First-principles data

| Formula | Space group | System | Functional | Remark | Result |
|---|---|---|---|---|---|
| rutile tin dioxide | - | Cr(Sn), charge -1, spin 3/2, about D2h symmetry, nucleus: Cr with 6 O at 2.02 to 2.03 Å, part of the defect and with the most spin | DFT-HSE06 | transition-metal guests' couplings missed their lab check; the orbital term is left out, and may be large | principal ⁵³Cr hyperfine value (smallest in size) 29.5 MHz; principal ⁵³Cr hyperfine value (middle in size) 30.9 MHz; principal ⁵³Cr hyperfine value (largest in size) 33.3 MHz; core-polarization part of the isotropic ⁵³Cr hyperfine coupling 55.9 MHz |
| gaseous CuC2F3O2, the monomer of Cu4(O2CCF3)4 | - | from the crystal with space group P21/c, 4 formula units per primitive cell, an ordered model of a disordered crystal | rev-vdW-DF2 | - | dipole moment 4.63 D |
| Σ83 (119)[1-10] symmetric tilt grain boundary in rock-salt TaC | - | - | r2SCAN + Landauer transport | this method missed its lab check on pure metals' clean boundaries; may not be converged | specific resistance 1.77 fΩ m²; mean electron reflection probability 63.3 %; Landauer conductance per area 0.3573 ×10¹⁵ S/m² |
| [Ge(C7H4O3)(OH)4]2− in water | - | octahedral, singlet, ligand bound by 1 carboxyl O and 1 phenolic O; ligand, in any protonation state: salicylate | ωB97M-V/SMD//B3LYP-D4 with no outer waters | - | Wiberg bond order from Ge to the ligand's phenolic O 0.45; Wiberg bond order from Ge to the ligand's carboxyl O 0.42; lowest Wiberg bond order from Ge to hydroxide 0.57; highest Wiberg bond order from Ge to hydroxide 0.59 |
| amorphous In-Ga-Zn oxide (In:Ga:Zn = 2:3:1) | - | O atom (bonded to 2 In and 2 Ga; 3.49 Å from the defect) at an O vacancy holding one H (charge +1; as H on metal; the missing O was bonded to 1 In, 1 Ga and 2 Zn; nearest metals Zn at 1.9 Å, Zn at 2.0 Å, Ga at 2.1 Å, In at 2.4 Å and In at 3.3 Å) | DFT-r2SCAN | not checked against measurements; a learned potential made the glass; without the cell's charged background, about 0.2 eV higher per unit of positive charge; with the core hole its sign may differ | initial-state O 1s binding-energy shift (relative to its element's mean in the defect-free film) 0.01 eV; initial-state O 1s binding-energy shift (relative to the same atom without the defect) -0.01 eV |
| amorphous In-Ga-Zn-O (In:Ga:Zn = 10:1:1) | - | O atom (bonded to 3 In; 2.36 Å from the defect) at interstitial H (charge -1; as a hydroxyl; nearest metals In at 2.7 Å, In at 2.8 Å, Zn at 2.9 Å, In at 3.2 Å and In at 3.3 Å) | LAK on r2SCAN geometries | such values missed their lab check; a learned potential made the glass; it may ionize in a larger cell; metals trap two of the electrons, and in HSE06 such forms are almost never as stable as charge +1 | quadrupole coupling C_Q of ¹⁷O 3.78 MHz |
| B-niobium pentoxide | C2/c, no. 15 | Pb(Nb) | DD-RSH-CAM | spin-orbit coupling matters here, and is left out; a charge may not be stable; this method missed its lab check | transition level above valence band (+1/0) 1.66 eV; transition level below conduction band (+1/0) 3.15 eV; transition level above valence band (0/-1) 1.81 eV; transition level below conduction band (0/-1) 3.01 eV |
| Al-terminated γ-TiAl(110) slab with H in a subsurface interstitial position | - | indices of the four-atom cell, the most weakly bound atom of an adsorbed layer of 10.2 H atoms/nm² (7 per cell), with the others left on the surface, most stable site 2.15 to 5 Å deep | rev-vdW-DF2 | - | largest displacement of a host atom (in the cell, from all its H atoms together) 0.07 Å; strain energy of the host lattice (in the cell, from all its H atoms together) 0.12 eV |
| bond-breaking step MoOCl3* → MoCl3* + oxygen adatom on molybdenum (110) with a preadsorbed NH density of 10.7 nm⁻² | - | in-plane cell area 1.12 nm² | rev-vdW-DF2 | this method missed its lab check on clean surfaces' barriers; the layer rearranges into a higher form than its reference, and a lower one may exist; it may split as it lands; further bonds break past the saddle | activation barrier from the adsorbed reactant 1.20 eV |
| an extra Rh atom in amorphous silicon oxycarbide with 9% C and no H | - | charge +3, mean over cells' lowest sites | DFT-r2SCAN | the glass is a bond-switching model | Bader charge of Rh 0.69 e; net spin moment 0.0 μB |
| otherwise H-terminated Ge(001)-(2×1) | - | reaction I* + H* → HI(g) (recombinative desorption) at the two atoms of one dimer (Ge-I and Ge-H), A = 2.56 nm² per surface cell | HSE06-D3(BJ)//r2SCAN+rVV10 with a ωB97M-V cluster correction | r2SCAN+rVV10 missed its lab check on barriers; no saddle was found | activation barrier 2.51 eV |
| anatase TiO2 (I41/amd) with a 6.25% Sb fraction on the Ti sublattice (1.8×10²¹ cm⁻³) | - | periodic neutral impurities, r2SCAN lattice of the undoped host, spin-orbit coupling neglected | TASK on r2SCAN geometries | not checked against measurements | band velocity relative to the undoped band's (corrected for the array's band folding, at the Fermi surface) 0.97; spectral weight kept by the unfolded band (at the Fermi surface) 91 %; share of the band on Sb (at the Fermi surface) 0.2 %; share of the band on the replaced atom before doping (at the Fermi surface) 6.0 % |
| amorphous Si3N4 slab bearing 4.3 NH2 and 4.3 NH per square nanometer of surface | - | etch step (*N)2(*NH)SiF + HF(g) + HF(g) → (*N)(*NH)SiF2 + *NH + HF(g) (HF breaking the Si-N back bond (to *N), with a second HF as the proton's relay), site: Si, initial bonds: F 1.61 Å, N 1.70 Å, N 1.78 Å, N 1.82 Å, bond broken: 1.78 Å, cell area: 1.16 nm² | rev-vdW-DF2//r2SCAN+rVV10 | r2SCAN+rVV10 missed its lab check on barriers; a higher saddle may lie on the way; a proton is already shared or passed in the adsorbed state; its edge-sharing tetrahedra may be unusually reactive; one patch of a glass that a learned potential made; one site of one small amorphous model; the surface is metastable, as it has a lower form | activation barrier (from the adsorbed state) 1.60 eV |
| isolated Bi adatom at a close-packed step edge of Ir(100) | - | - | RPBE | the same calculation in r2SCAN+rVV10 missed its lab check on metal adatoms | adsorption energy at the step's foot, from the free atom (negative if bound) -4.461 eV |
| amorphous In-Ga-Zn-O (In:Ga:Zn = 4:2:3) | - | O atom (of a hydroxyl; neighbours Zn at 1.98 Å (which has 4 O), In at 2.17 Å (5 O), In at 2.58 Å (5 O); H at 0.982 Å; 0.98 Å from the defect) at interstitial H (charge +1; as a hydroxyl; nearest metals Zn at 2.5 Å, In at 2.6 Å, In at 2.9 Å, In at 3.1 Å and Ga at 3.2 Å), broadening of 1 eV, energy axis shifted so the ZnO peak matches experiment | LAK with a full core hole on r2SCAN geometries | not checked against measurements; a learned potential made the glass | peak cross-section of the O K-edge absorption (1st of 2 peaks) 0.80 Mb; peak cross-section of the O K-edge absorption (2nd of 2 peaks) 1.44 Mb |
| gas-phase ligand exchange Cu(acac)2 + Al(CH3)3 → Cu(acac)(CH3) + Al(acac)(CH3)2 | - | acac: acetylacetonate | ωB97M-V//ωB97X-D3(BJ) | not checked against measurements | reaction enthalpy at 298 K -93.7 kJ/mol; Gibbs energy of reaction at 100 °C and 1 bar -99.0 kJ/mol; Gibbs energy of reaction at 200 °C and 1 bar -101.0 kJ/mol; Gibbs energy of reaction at 300 °C and 1 bar -103.2 kJ/mol; Gibbs energy of reaction at 400 °C and 1 bar -105.4 kJ/mol |
| single Cd atom on freestanding monolayer 1H-MoTe2 with an O_Te substitutional defect in the upper face | - | initial adsorption site, atom arriving from below | r2SCAN+rVV10 | this method missed its lab check | height above the sheet's mid-plane -4.80 Å |
| gaseous TiCl4(py) | - | name: tetrachloro(pyridine)titanium | B2GP-PLYP-D3(BJ)//ωB97X-D3(BJ) | not checked against measurements | vertical ionization energy 10.36 eV; adiabatic ionization energy 9.32 eV; vertical electron affinity 1.82 eV; adiabatic electron affinity 2.34 eV; anion vertical detachment energy 2.68 eV |
| amorphous In-Ga-Zn-O (In:Ga:Zn = 1:4:1) | - | O atom (bonded to 1 In and 2 Ga; 2.77 Å from the defect) at an O vacancy holding one H (charge +1; as H on metal; the missing O was bonded to 1 In, 1 Ga and 1 Zn; nearest metals Ga at 2.1 Å, Zn at 2.1 Å, In at 2.7 Å, Ga at 2.7 Å and Zn at 3.1 Å) | HSE06 on r2SCAN geometries | such values missed their lab check; a learned potential made the glass | quadrupole coupling C_Q of ¹⁷O 5.64 MHz |
| Fe_5 adsorbed on TMS-functionalized α-cristobalite SiO2(101) (2.4 O-TMS and 2.4 OH groups per nm²) | - | lowest-energy isomer identified, without surface reaction | r2SCAN+rVV10 | this method missed its lab check; may include a change of the surface itself; an atom lies within the surface; rests on an intact structure that is metastable against reacting with the surface | energy per atom relative to the bulk metal 2.39 eV; binding energy per atom against free atoms (positive if bound) 2.50 eV; energy to split into adsorbed clusters of 3 and 2 atoms 3.98 eV |
| rhombohedral (R3m) InGaZnO4 in which 6.25% of the Ga is replaced by Ce ([Ce] = 7.7×10²⁰ cm⁻³) | - | Ga and Zn on separate crystal planes, periodically arranged neutral dopants, cell fixed to the undoped r2SCAN one, spin-orbit interaction omitted | DFT-r2SCAN | not checked against measurements; its carriers are neither clearly free nor bound | share of the conduction band edge on Ce 4.3 %; spin splitting of the conduction band edge (minority minus majority) 0.034 eV |
| Mg_5 cluster adsorbed on Ta(110) | - | lowest-energy isomer identified, without surface reaction | RPBE | the same calculation in r2SCAN+rVV10 missed its lab check; a larger cell may hold a lower, longer shape | energy to detach one atom as an isolated adatom 0.06 eV |
| freestanding 1LG | - | one impact of a neutral 25 eV Ar atom, impact along the surface normal, target point offset 0.1 Å from the center of the largest top-layer opening, initial lateral distances 1.32 and 1.36 Å to top C atoms, substrate temperature 0 K, depths referenced to the highest host atom, positive inward | r2SCAN molecular dynamics | one trajectory, not a mean | distance from the projectile to its nearest atom (at 71.4 fs) 3.58 Å |
| RhF6* + Al* → RhF5* + AlF* over Rh(111) at an Al precoverage of 11.9 per nm² | - | in-plane cell area 1.01 nm² | harmonic transition-state theory on RPBE//rev-vdW-DF2 | it may split as it lands; the surface itself rearranges; the layer rearranges into a higher form than its reference, and a lower one may exist; the search may have missed a lower arrangement of the layer; the saddle is mainly another motion than the bond's breaking; may be too fast, as any rise to the separated fragments isn't counted; further bonds break past the saddle | log10 of the forward rate constant in s⁻¹ (200 °C, per site at unit coverages) 9.3; log10 of the forward rate constant in s⁻¹ (300 °C, per site at unit coverages) 9.8; log10 of the forward rate constant in s⁻¹ (400 °C, per site at unit coverages) 10.2 |
| indium phosphide (InP) | F-43m, no. 216 | interstitial Li at the intrinsic stacking fault on (111), q = +1 | r2SCAN (VASP) | - | Bader charge of Li (on the lowest site in the fault) 0.9 e; shortest Li-P distance (on the lowest site in the fault) 2.558 Å; Bader charge of Li (far from the fault) 0.9 e; shortest Li-P distance (far from the fault) 2.543 Å |
| adsorbate-free AlAs(001)-c(4×4)β | - | reaction HCl(g) → Cl* + H* (dissociative adsorption) at the two atoms of one dimer (bare As and bare As), centre dimer within its dimer block, A = 1.28 nm² | transition-state theory on rev-vdW-DF2//r2SCAN+rVV10 | r2SCAN+rVV10 missed its lab check on barriers | log10 of the rate of crossing the barrier in s⁻¹ (from the gas at 1 Torr, per free site, 400 °C) -1.4; log10 of the rate of crossing the barrier in s⁻¹ (from the gas at 1 Torr, per free site, 550 °C) -0.5; log10 of the rate of crossing the barrier in s⁻¹ (from the gas at 1 Torr, per free site, 700 °C) 0.1 |
| P(CH3)2 adsorbed on Al/Cu-terminated η2-CuAl(001) (axes b < c < a) | - | - | rev-vdW-DF2 | this method missed its lab check | formation energy (against CH4(g), PH3(g) and H2(g)) -0.60 eV |
| monolayer of MoS2, then modified (S replaced by O: 2.9 per nm²) | - | recoil ejection of MoO2 from the surface, kick along the outward normal to the group MoO2 as a whole with ligands that it shared with its neighbours, which has 4 Mo-S and 4 O-Mo bonds to the surface and whose Mo lies 1.66 Å below the highest atom, 1.40 nm² cell at 0 K | DFT-r2SCAN | - | mean length of its Mo-S bonds to the surface (before the kick) 2.41 Å; mean length of its O-Mo bonds to the surface (before the kick) 2.08 Å; mean Mo-O bond length within the group (before the kick) 2.09 Å; total Bader charge of the group (before the kick) -0.51 e; Bader charge of the kicked Mo (before the kick) 1.37 e; mean Bader charge of the Mo bonded to it (before the kick) 1.25 e |
| amorphous In-Ga oxide (In:Ga = 2:1) | - | O atom (bonded to 3 In and 1 Ga; to 2 In and 1 Ga without the defect; 2.93 Å from the defect) at an O vacancy with one H 2.6 Å away (charge -1; as H on metal; the missing O was bonded to 3 In and 1 Ga; the metals nearest to the vacant site are In at 1.7 Å, Ga at 2.2 Å, In at 2.2 Å, Ga at 2.5 Å and Ga at 3.5 Å) | DFT-r2SCAN | not checked against measurements; a learned potential made the glass; metals trap two of the electrons, and in HSE06 such forms are almost never as stable as charge +1; without the cell's charged background, about 0.2 eV higher per unit of positive charge; with the core hole its sign may differ | initial-state O 1s binding-energy shift (relative to its element's mean in the defect-free film) 0.75 eV; initial-state O 1s binding-energy shift (relative to the same atom without the defect) 0.08 eV |
| monoclinic HfO2 | P21/c | Lu on Hf's site next to Ta on Hf's site, charge +1, spin 1/2, about C1 symmetry, nucleus: O with 3 Hf at 2.03 to 2.16 Å, 2.74 Å from the atom with the most spin | PBEsol on HSE06 geometries | - | isotropic ¹⁷O hyperfine coupling a -5.91 MHz; axial ¹⁷O hyperfine coupling b (A∥ = a + 2b) -13.4 MHz; quadrupole coupling eQVzz/h of ¹⁷O -1.29 MHz; net spin on the atom (in its Voronoi cell) 0.086 electrons |
| acid hydrolysis of the Ge–O bond in Ge(OH)3-OSiH3 (a cluster model of SiGe oxide) with aqueous H3O⁺ | - | associative attack at 1 molar etchant, with 4 more water molecules included explicitly | ωB97M-V/SMD//B3LYP-D4 | this method missed its lab check; probably too high, as the hydronium must stay beside the bond | Gibbs energy barrier at 25 °C (largest rise from the reactants or any minimum reached first) 52.9 kJ/mol; log10 of the Eyring rate per bond in s⁻¹ (25 °C, 1 mol/L of etchant) 3.5; log10 of the second-order Eyring rate constant per bond in L mol⁻¹ s⁻¹ (25 °C, dilute limit) 3.5 |
| gas-phase dissociative electron attachment e⁻ + SbH(tBu)2 → SbH(tBu) + tBu⁻ | - | - | PBE0-D3(BJ)//ωB97X-D3(BJ) | not checked against measurements | thermochemical threshold energy at 0 K 2.14 eV |